DFT results

According to r²SCAN on HSE06 geometries, molybdenum at an interstitial site (Mo_i) in monoclinic HfO2 (charge +3, spin 1/2, about C1 symmetry, nucleus: O with 1 Mo at 2.09 Å, 3 Hf at 2.10 to 2.28 Å and 1 O at 2.40 Å, 2.09 Å from the atom with the most spin) (remark: in a test radical the isotropic part was over 25% off the all-electron value) has an isotropic hyperfine interaction with the oxygen-17 nucleus of -7.45 MHz and an axial component of the ¹⁷O hyperfine tensor, (A∥ − A_iso)/2 of -4.89 MHz. At the PBEsol on HSE06 geometries level, yttrium incorporated on the silicon sublattice (Y_Si) in alpha-quartz SiO2 (charge +1, spin 1, about C1 symmetry, nucleus: O with 1 Si at 1.59 Å and 1 Y at 2.06 Å, 2.59 Å from the atom with the most spin) (remark: a lower, rearranged state exists) shows an isotropic hyperfine interaction with the oxygen-17 nucleus of -22.7 MHz, an axial component of the ¹⁷O hyperfine tensor, (A∥ − A_iso)/2 of -9.84 MHz, a ¹⁷O quadrupole coupling constant of -2.82 MHz and an atomic spin population (Voronoi partitioning) of 0.133 electrons. According to DD-PBE0 on HSE06 geometries, an oxygen–aluminum divacancy (Va_O–Va_Al) in theta-Al2O3 (charge +1, spin 1, on the Al site with 4 O at a mean 1.77 Å and the O site with 3 Al at a mean 1.83 Å, about C1 symmetry, nucleus: O with 4 Al at 1.80 to 2.03 Å, 2.63 Å from the atom with the most spin) has an isotropic hyperfine interaction with the oxygen-17 nucleus of -3.64 MHz, an axial component of the ¹⁷O hyperfine tensor, (A∥ − A_iso)/2 of -2.48 MHz, a ¹⁷O quadrupole coupling constant of -0.95 MHz and an atomic spin population (Voronoi partitioning) of 0.025 electrons.